compound  space group  system  experiment  theory  remark  result
Cd2PI  No. 156  -  -  DFT-PBE  doubtful: the k-mesh, or the interpolation on it, may be too coarse  calculated widest band gap in the vicinity of the Fermi level 0.563 eV
chalcopyrite AgInS2  I-42d  -  band gap = 1.88 eV (chalcopyrite, 300 K, direct)  HSE06@PBE  -  calculated bandgap energy 1.36 eV
Ba2MnO3  No. 15  -  -  PBEsol+U  not the ground state  calculated widest band gap in the vicinity of the Fermi level 1.384 eV; calculated gap between the highest occupied and lowest unoccupied levels 1.384 eV
quartz (silicon dioxide)  No. 152  (0001) surface, 9.2 Å film  bulk SiO2 (quartz, P3121): band gap = 9.0 eV (approximate)  HSE03  -  calculated bandgap energy 4.93 eV
LuAP (LuAlO3)  No. 161  -  -  SevenNet-0 (machine-learned potential)  -  formation enthalpy -3.35 eV atom⁻¹
rhodium sesquisulfide (Rh2S3)  -  (0001)-cut slab, about 8 Å thick, with Ir for the outermost Rh  -  DFT-PBE  -  average nearest-neighbor distance 2.281 angstrom; vertical distance between the top and bottom atoms 6.539 angstrom; separation between a replacement atom and the closest atom in the rest of the thin film 2.197 angstrom
BAlAsSb(11-20) surface  No. 160  7.7 Å film  -  HSEsol  -  E_vac − E_CBM 4.22 eV
NiAs-type chromium monotelluride(11-20) surface  -  4.0 Å film  -  DFT-r2SCAN  -  average DOS within approximately ±0.4 eV of the Fermi level 0.558 states/eV per atom; degree of spin polarisation around E_F 98.54 %; maximum site-projected spin moment 3.686 Bohr magnetons
BaSrCoNiO5  No. 47  -  -  DFT-PBE  doubtful: the cell and its end members may not have kept one structure  ΔH_mix relative to Sr2CoNiO5 (P4/mmm) and Ba2CoNiO5 (P4/mmm) 5.728 meV/atom
germanium phosphide (GeP)  No. 12  -  formation enthalpy = -21 kJ/mol (298.15 K)  PBEsol+D3(BJ)  doubtful: it includes the strain energy of another functional's geometry  formation enthalpy -0.01 eV atom⁻¹
GeSiO4(110) surface  No. 20  15.0 Å film  -  LAK  -  ionisation energy 8.70 eV
rutile HfO2  P42/mnm  (110) surface, 3.5 Å film  -  DFT-r2SCAN  -  average nearest-neighbor distance 2.043 angstrom; film thickness (nucleus to nucleus) 2.552 angstrom; shortest interatomic distance d_min 2.031 angstrom